When the band of the rock of CH3 bonded to Si (mixed with the antisymmetric Si-C stretch of CH3 bonded to Si; the 2nd highest in wavenumber of 3 such; 2 modes per cell) at the reacting site before the step O-SiMe3* + Sn(NMe2)4 → O-Sn(NMe2)3* + SiMe3(NMe2) (earlier: SiMe3(NMe2) binds at O-H and loses NMe2 as HNMe2) on SiO<sub>2</sub>(101) (α-cristobalite, 4.9 single silanols/nm²) (computational cell 1.6 nm² in area) is calculated with r2SCAN+rVV10 (remark: not checked against measurements), the infrared intensity (per cell, field normal to the surface) is 0.2 km/mol.